Computed values

[PBE+D3] ordered SnS₁.₂₅Se₀.₇₅ [Cm], Cm order with 50% unlike pairs (remark: doubtful: it includes the strain energy of another functional's geometry): energy of formation = -0.44 eV/atom